We ran OFR2 on a neutral O interstitial in Pt3Ni5GeSi3 (Pm) (24-atom cell) and found that its density of electronic states g(E) within roughly 0.4 eV on either side of the Fermi level is 0.313 states/eV per atom. We ran DFT (PBEsol) on a cadmium-for-gallium substitution in GaCo2Nb (Fm-3m, cubic) (1 in every 8 substituted) and found that its density of electronic states g(E) within roughly 0.4 eV on either side of the Fermi level is 0.521 states/eV per atom, its near-EF spin polarization is 21.61 %, its net spin magnetisation per cell is 14.98 Bohr magnetons and its largest atomic spin magnetic moment is 0.967 Bohr magnetons. When VMo2WSe8 (Pmm2, orthorhombic) is calculated with rVV10, the density of electronic states g(E) within roughly 0.4 eV on either side of the Fermi level is 0.382 states/eV per atom. When a tantalum-for-calcium substitution (11-fold site) in CuCa2Ge2 (C2/m, monoclinic) (1 in every 12 substituted) is calculated with DFT (PBEsol), the density of electronic states g(E) within roughly 0.4 eV on either side of the Fermi level is 0.341 states/eV per atom.